DFT results

| compound | space group | method | remark | formation energy per atom [eV/atom] | experiment |
|---|---|---|---|---|---|
| orthorhombic TlAlTi<sub>2</sub>S<sub>6</sub> | Pmm2 | DFT-PBE | doubtful: it relaxed to a cell whose proportions differ from the given one's by over 8% | -0.95 | - |
| hexagonal GaN | P6<sub>3</sub>/mmc | DFT-PBE | doubtful: it includes the strain energy of another functional's geometry | 0.16 | GaN (P63mc): formation enthalpy = -160 kJ/mol, or -0.85 eV/atom |
| In2AlSbAs2 | Imm2 | PET-OMat-S (machine-learned potential) | - | -0.24 | - |
| monoclinic SbFeO<sub>2</sub>F<sub>2</sub> | C2/c | PBE+U | - | -2.20 | - |